Computed values

Task: estimate the HSE06+D3 result for CuC₃NH₄I (space group P-1, No. 2).
Answer: length of lattice vector a 4.287 Å, lattice constant b 8.124 Å, lattice constant c 8.163 Å, ρ_calc 3.179 g/cm3, average nearest-neighbor distance 1.388 Å and average spacing between neighboring layers 6.689 Å

Task: estimate the HSE06 result for AgBi₃O₄Br₂ (space group Amm2, No. 38).
Answer: computed widest DOS gap near the Fermi level E_F 3.042 eV and computed ε(lowest unoccupied) − ε(highest occupied) 3.042 eV